- HfTaNb₂S₈, tellurium at the sulfur position (next to 2 Nb and 1 Ta) in a sheet, on 1 of 24 sublattice sites: PBEsol (remark: doubtful) work function φ 5.40 eV
- Bi₄O₇ (#2): PBEsol strong optical absorption onset E_onset at 10 μm⁻¹ 1.855 eV, optical reflectivity at a wavelength of 589 nm 25.86 %, refractive index at 589 nm 2.872, optical extinction coefficient at a wavelength of 589 nm 0.709, refractive index at 193 nm 2.180, optical extinction coefficient at a wavelength of 193 nm 1.786
- Mg₂In₃ (#166): HISS electronic density of states near the Fermi level (within about 0.2 eV) 0.324 states/eV per atom
- Ta₅VSn₂ (#115), manganese at the vanadium position, on 1 of 4 sublattice sites: LDA electronic density of states near the Fermi level (within about 0.4 eV) 1.031 states/eV per atom, electron spin polarization in an energy window around E_F -6.79 %, net spin magnetisation per cell 1.734 Bohr magnetons, maximum local spin moment 2.139 Bohr magnetons
- NiZnAs (#129), (001) face, 5.5-Å-thick slab: PBEsol work function φ 4.68 eV
- Nb₂C (#164), zirconium at the niobium position, on 1 of 18 sublattice sites: PBEsol ΔE_sub 0.02 eV
- Pd₃Ag (#194), (0001) face, 9.1-Å-thick slab: vdW-DF-cx electronic density of states near the Fermi level (within about 0.2 eV) 1.286 states/eV per atom
- BaPt₂InSn (#11): r2SCAN volume per atom 24.4 Å³ per atom
- Ba₃ZrRu₂O₉ (#194), neutral vacancy on the barium sublattice (site 2 of 2), 30 atoms per supercell: LDA electronic density of states near the Fermi level (within about 0.4 eV) 0.512 states/eV per atom
- YHfIr₂ (#123): PBEsol electronic density of states near the Fermi level (within about 0.4 eV) 0.638 states/eV per atom
- Ti₈C₆SbAs (#10): r2SCAN electronic density of states near the Fermi level (within about 0.4 eV) 0.524 states/eV per atom, ΔH_mix relative to Ti₄C₃As (R3̄m) and Ti₄C₃Sb (R3̄m) 13.22 meV per atom
- Li4NbFe3O12 (P2), neutral Fe-on-Li antisite (site 4 of 4), 40-atom cell, from the pure elements: PBEsol (remark: not the ground state) E_form -0.50 eV
- Ti₅Si₃N (#193), neutral oxygen interstitial defect, supercell size: 36 atoms, reference: pure elements: HSE06 (remark: doubtful: it includes the strain energy of another functional's geometry) E_form -1.81 eV
- NbVF6 (Fm-3m), Mo substituting for Nb, 1 in 4: HSE06 (remark: not the ground state) net spin magnetisation per cell 11 Bohr magnetons, maximum local spin moment 2.624 Bohr magnetons
- KICl2 (C2/c), (001) surface, 17.3 Å film: sX-LDA (remark: doubtful: it includes the strain energy of another functional's geometry) γ_surf 0.08 J/m²
- Ti₄WCo₃ (#123): MACE-MPA-0 (machine-learned potential) volume per atom 13.9 Å³ per atom
- InGaSe₃ (#11): PET-OMAD-S+D3(BJ) (machine-learned potential) G_VRH 12.51 GPa, VRH Young's modulus 33.26 GPa, Poisson's ratio from the Hill-averaged bulk and shear moduli 0.329
- Na₂SrO₂ (#164), (112̄0) face, 5.6-Å-thick slab: r2SCAN γ_surf 1.00 J/m²
- La₂Ni₃Ga₂ (#11), neutral nickel-on-gallium antisite, supercell size: 28 atoms, reference: pure elements: r2SCAN+rVV10 E_form 1.00 eV
- SrZn2 (P6/mmm): r2SCAN a-axis length 4.491 Å, cell length c 4.302 Å, density 4.826 g/cm³, nearest-neighbor distance averaged over all atoms 2.852 Å, shortest nearest-neighbor distance 2.593 Å
- MnPd₄Cu₄ (#139), (100) face, 7.9-Å-thick slab: r2SCAN (remark: doubtful: it includes the strain energy of another functional's geometry) γ_surf 1.89 J/m²
- ZrPdAs (#157), neutral arsenic-on-palladium antisite, 27 atoms per supercell: PBEsol electronic density of states near the Fermi level (within about 0.4 eV) 0.522 states/eV per atom
- Co₂AuCuSn₄ (#164), (112̄0) face, 10.1-Å-thick slab: optB88-vdW (remark: doubtful: it includes the strain energy of another functional's geometry) γ_surf 1.05 J/m²
- Rh₄Cu (#87): PBEsol incompressibility 267 GPa
- TaWMoSe₆ (#8): r2SCAN+D3(BJ) electronic density of states near the Fermi level (within about 0.2 eV) 0.359 states/eV per atom
- Nb₃V₂W₃ (#65): rMS-RPBEl electronic density of states near the Fermi level (within about 0.4 eV) 1.052 states/eV per atom, ΔH_mix relative to V₅W₃ (Cmmm) and Nb₅W₃ (Cmmm) 23.28 meV per atom
- ZrPt3Al2 (P63/mmc), Si substituting for Al, 1 in 12: LDA electronic density of states near the Fermi level (within about 0.4 eV) 0.425 states/eV per atom
- Ca₆TiO₈ (#225), nitrogen at the oxygen position (5-fold site), 6.25% N doping: MS-PBEl net spin magnetisation per cell 1 Bohr magnetons
- Mg₂Ga (#189), (101̄0) face, 20.1-Å-thick slab: PET-OMAD-S (machine-learned potential) γ_surf 0.76 J/m²
- CaLa4Se5 (I4/m), Te substituting for Se (next to 1 Ca and 5 La), 1 in 15: r2SCAN electronic density of states near the Fermi level (within about 0.4 eV) 0.515 states/eV per atom
- Mg₂Ir₃Sb (#164), (101̄0) face, 15.3-Å-thick slab: MS0 (remark: doubtful: it includes the strain energy of another functional's geometry) γ_surf 1.75 J/m²
- ordered Sn₀.₄₃₇₅Ge₀.₁₂₅Si₀.₄₃₇₅ (#3), bismuth at the tin position (site 4 of 5), on 1 of 14 sublattice sites: HSE06 electronic density of states near the Fermi level (within about 0.4 eV) 0.163 states/eV per atom